Simulation summary

| crystal | space group | functional | permittivity at 633 nm (ε1) | permittivity at 633 nm (ε2) |
|---|---|---|---|---|
| tetragonal In<sub>4</sub>AuPd<sub>3</sub>Ba<sub>2</sub> | P-4m2, No. 115 | r²SCAN | -14 | 14 |
| Sr2IrPtIn4 | Amm2 | r²SCAN | -2.9 | 12 |
| Hf4SnS8 | R-3m | r²SCAN | 6.3 | 1.1 |
| orthorhombic AuBa | Cmcm, No. 63 | r²SCAN | -4.2 | 6.2 |
| tetragonal Rh<sub>2</sub>MgGe | P4/mmm, No. 123 | r²SCAN | 4.6 | 17 |
| orthorhombic Pt<sub>7</sub>RhLa<sub>2</sub>P | Amm2, No. 38 | r²SCAN | -4.1 | 26 |
| HfPt2Zn | I4/mmm | r²SCAN | 9.6 | 25 |
| trigonal CrVC | P3m1, No. 156 | r²SCAN | 3.9 | 32 |
| Ca2MgRu2 | Immm | r²SCAN | 6.4 | 24 |
| orthorhombic Ga<sub>5</sub>ZnLa<sub>6</sub> | Immm, No. 71 | r²SCAN | -1.5 | 25 |
| L12 Rh<sub>3</sub>Ta | Pm-3m, No. 221 | r²SCAN | 26 | 37 |
| CaRhSi2 | Pnma | r²SCAN | -5.0 | 19 |